Calculated properties

| crystal | symmetry | system | method | remark | result |
|---|---|---|---|---|---|
| gaseous AgCl(CO) | - | name: carbonylchlorosilver | ωB97M-V//ωB97X-D3(BJ) | - | ΔE for cation relaxation from the neutral equilibrium structure -0.15 eV; energy change on structural relaxation of the anion after vertical electron attachment -0.36 eV |
| monoclinic ZrO2 | P21/c | interstitial C, charge +2 | DFT-r2SCAN | such values missed their lab check | initial-state shift in O 1s core-electron binding energy (ΔCEBE) from its perfect-crystal value, for a single atom 2.9 Å from the defect center 0.26 eV; initial-state shift in O 1s core-electron binding energy (ΔCEBE) from its perfect-crystal value, for a single atom 3.1 Å from the defect center 0.44 eV; initial-state shift in O 1s core-electron binding energy (ΔCEBE) from its perfect-crystal value, for a single atom 3.2 Å from the defect center 0.58 eV; initial-state shift in O 1s core-electron binding energy (ΔCEBE) from its perfect-crystal value, for a single atom 3.3 Å from the defect center 0.45 eV; initial-state shift in O 1s core-electron binding energy (ΔCEBE) from its perfect-crystal value, for a single atom 3.4 Å from the defect center 0.64 eV; initial-state shift in O 1s core-electron binding energy (ΔCEBE) from its perfect-crystal value, for a single atom 4.2 Å from the defect center 0.65 eV |